Calculated properties

Y2MgNi3Ge4 (P-4m2); r²SCAN; resistivity times mean free path along worst axis: 33.5 ×10⁻¹⁶ Ω m²